Mn₃P₂O₁₀ [P2₁/c, monoclinic]
functional: PBE+U
total magnetic moment per atom: 0.73 μB per atom

layered perovskite potassium tetrafluoromanganate(II), +1.5% uniaxial deformation along [110]
functional: r²SCAN
total magnetic moment per atom: 0.00 μB per atom

Ba₂HfPbO₆ [P4/mmm, tetragonal]
functional: LDA
K0: 160 GPa

silica [C2/c, monoclinic]
functional: GGA-PBE
remark: doubtful
hole conductivity effective mass (directional harmonic mean): 2.425 mₑ